Calculated properties

Crystal & Space group & Case & Method & Result \\
\hline
BaLa$_{3}$Y$_{2}$ScHfO$_{12}$ & P1, No. 1 & - & r²SCAN & volume per atom 14.6 Å³ per atom \\
Hf$_{4}$VO$_{8}$ & Pmmn, No. 59 & double counting: following, bands: r2scan, kelvin: 600 & r2SCAN+DMFT at 600 K & spectral weight on magnetic ions normalised to the total at the poorer edge of the DMFT energy gap, assigned 0 if there is no gap or a broad band sets it 0.00 % \\
Au$_{2}$ZrOSe$_{4}$ & Pm, No. 6 & - & r2SCAN+rVV10 & ρ 6.85 g cm⁻³; energy above the convex hull of competing phases 156 meV/atom; E$_{coh}$ 4.32 eV per atom \\
SrTaCu$_{2}$As$_{3}$ & Pnna, No. 52 & - & r²SCAN & volume per atom 21.4 Å³ per atom \\